| Formula | Space group | Case | Functional | Theoretical bandgap [eV] |
|---|---|---|---|---|
| Sc8AlInN10 | R-3m | at 6 GPa | LDA | 0.16 |
| ordered RbTa$_{0.5}$Nb$_{0.5}$O$_{3}$ | No. 225 | - | revTPSS | 1.75 |